Calculated properties

Hf$_3$ZrGe$_4$Sb$_4$ (space group I4mm) (at 2 GPa) was studied in GGA-PBEsol (remark: without LO-TO splitting), where its top zone-centre optical mode equals 232 1/cm.